DFT results

DFT-r2SCAN predicts that Ru at the Σ9 (221)[1-10] symmetric tilt grain boundary in fcc Cu (substituting for Cu 1.6 Å from the boundary plane, one solute atom per 0.77 nm²) (remark: this method missed its lab check) has a dopant or impurity segregation energy, bulk Cu substitutional site as zero (negative if trapped) of 0.02 eV.